When Ca2Ta2O7 (Imma, No. 74) (start: r²SCAN, carriers: holes) is calculated with G₀W₀@r²SCAN, with spin-orbit coupling where it matters, averaged at 300 K, over all directions, the avg. mh* at the G0W0 level is 2.57 m_0.
We ran DFT-HSE06 on bixbyite-type Sm2O3 (remark: 4f levels left out) and found that its calculated smallest direct gap is 5.30 eV. When it is measured, the band gap is 5.0 eV (cubic).
When K3NaO (Cmcm, No. 63) is calculated with DFT-r2SCAN, the formation energy is -0.69 eV atom⁻¹.
We ran DFT-r2SCAN on scheelite DyVO4 and found that its ρ_calc is 6.53 g/cm^3 and its signed distance to the hull of all other phases (positive above) is 23 meV per atom.